Calculated properties

At the HSE06 level, BaZnO2 (Cmcm, no. 63) shows a calculated electronic band gap of 3.88 eV.